Computed values

formula, symmetry, method, heat of formation [eV/atom]
MgCdSi2P4, I-4, DFT (r2SCAN), -0.4
TaRuSi, Ima2, r2SCAN+rVV10, -0.7
ZnTi4N2, P6_3/mmc, DFT (r2SCAN), -1.3
ZrCuKSe3, Cmcm, DFT (r2SCAN), -1.3
PbPd4Sb3, Imm2, DFT (r2SCAN), -0.4
Sc5Se4, I4/m, r2SCAN+rVV10, -1.5
Zn10Rh18TiB8, P4/mbm, DFT (r2SCAN), -0.5
Ti7HfBa8O24, I4mm, DFT (r2SCAN), -3.4